Calculated properties

Rh(001)/LiTaO3(10−10) interface | r2SCAN+rVV10 | film–substrate separation 1.67 Å
Au(111)/Ca-terminated CaTiO3(010) interface | r2SCAN+rVV10 | film–substrate separation 2.57 Å
W(110)/Ta3N5(110) interface | r2SCAN+rVV10 | film–substrate separation 1.63 Å
Li(110)/α-cristobalite-type SiO2(101) interface | r2SCAN+rVV10 | film–substrate separation 1.72 Å
Pd(001)/β-silicon nitride-type Si3N4(10−10) interface | r2SCAN+rVV10 | film–substrate separation 1.79 Å
Os(0001)/CaWO4(001) interface | r2SCAN+rVV10 | film–substrate separation 2.07 Å
Cr(110) on La2O3(0001) (A-type sesquioxide structure) | r2SCAN+rVV10 | film–substrate separation 1.39 Å
Au(111)/rutile-type TiO2(100) interface | r2SCAN+rVV10 | film–substrate separation 2.68 Å
Ni(001)/tetragonal zirconia-type ZrO2(001) interface | r2SCAN+rVV10 | film–substrate separation 1.57 Å
Al3Sc(111)/RuB2(110) interface | r2SCAN+rVV10 | film–substrate separation 1.80 Å
Sc(0001)/TaSi2(10−11) interface | r2SCAN+rVV10 | film–substrate separation 1.17 Å
Co(0001) on AlF3(01−12) (rhombohedral trifluoride structure) | r2SCAN+rVV10 | film–substrate separation 2.10 Å